First-principles data

With SevenNet-l3i5 (machine-learned potential), we obtain for LuYTa2O8 (C2) (fixed LaYTa2O8 cell) a bulk elastic modulus of 100 GPa.

Calculations on YAlO3 (I4/mcm) with SevenNet-l3i5 (machine-learned potential) yield a lowest q = 0 optical phonon frequency ν_opt (minus sign if imaginary) of -171.2 1/cm.

With MACE-MPA-0 (machine-learned potential), we obtain for WReO6 (P4/mmm) a bulk elastic modulus of 210 GPa.

With GGA-PBEsol, we obtain for Zr3Fe4Sb2 (P-62m) (at p = 1.5 GPa) a volume per atom of 16.2 A^3/atom.